Computed values

When Rh2Si (Pnma) is calculated with r2SCAN+SOC (remark: not checked against measurements), the ρ₀λ product along a (constant mean free path approximation) is 16.4 ×10⁻¹⁶ Ω m², the resistivity–mean free path product for transport along b, constant-λ approximation is 16.4 ×10⁻¹⁶ Ω m², the (ρ₀λ)_c, constant mean free path is 12.5 ×10⁻¹⁶ Ω m² and the (ρ₀λ)_avg, average over transport directions, constant mean free path is 14.9 ×10⁻¹⁶ Ω m².